DFT results

[DFT (r2SCAN)] amorphous InGaZnO4 (cooled at 3 K/ps), O atom (bonded to 2 In and 2 Zn; to 2 In and 1 Zn without the defect; 2.98 Å from the defect) at an O vacancy holding one H (charge -1; as H on metal; the missing O was bonded to 1 In, 1 Ga and 2 Zn; nearest metals Ga at 1.2 Å, Ga at 1.7 Å, Ga at 2.8 Å, Zn at 3.0 Å and In at 3.3 Å) (remark: not checked against measurements; a learned potential made the glass; it may ionize in a larger cell; metals trap two of the electrons, and in HSE06 such forms are almost never as stable as charge +1; without the cell's charged background, about 0.2 eV higher per unit of positive charge; with the core hole its sign may differ): O 1s XPS binding energy shift (initial-state approximation) referenced to the mean of all O sites in the defect-free film = 0.20 eV, O 1s binding energy shift in the initial-state approximation, relative to the same atom without the defect = 0.68 eV